Simulation summary

At the rVV10 level, PbP2Te4 (space group R-3m) shows a volume per atom of 29.3 Å³/atom.

According to DFT-PBEsol, rhombohedral HgZn₄STe₄ (space group R3m, No. 160) has a softest optical mode frequency at q = 0 (negative if unstable) of 19.64 1/cm.